Simulation summary

Calculations on cubic perovskite SrLiF3 with r²SCAN+U, at the ground state's structure yield a predicted position of the Eu(II) 5d state below the host CB edge of 1.00 eV.
With r²SCAN+U, at the ground state's structure, we obtain for calcium silicon nitride (CaSiN2) in No. 19 a predicted position of the Eu(II) 5d state below the host CB edge of 1.18 eV.
With r²SCAN+U ΔSCF estimate, we obtain for ordered Na0.5Li1.5Se in No. 115 a predicted position of the Eu(II) 5d state below the host CB edge of 0.61 eV.